First-principles data

Q: What does B2GP-PLYP-D3(BJ)//ωB97X-D3(BJ) give for the vapor-phase elimination of atomic F from OsO3F2 to give OsO3F (remark: not checked against measurements)?
A: The D_0 is 3.54 eV.

Q: What does PBE0-D3(BJ)//ωB97X-D3(BJ) give for the reaction RuH2(PF3)2(g) → RuH2(PF3)(g) + PF3(g) (remark: not checked against measurements)?
A: The D_0 is 1.76 eV.

Q: What does ωB97M-V//ωB97X-D3(BJ) give for the vapor-phase elimination of atomic H from CHFBrI to give CFBrI (remark: not checked against measurements)?
A: The D_0 is 4.06 eV.

Task: estimate the CCSD(T)//ωB97X-D3(BJ) result for the gas-phase dissociation nPrOH → CH2CH2OH + CH3 (parent molecule: 1-propanol) (remark: not checked against measurements).
Answer: D_0 3.78 eV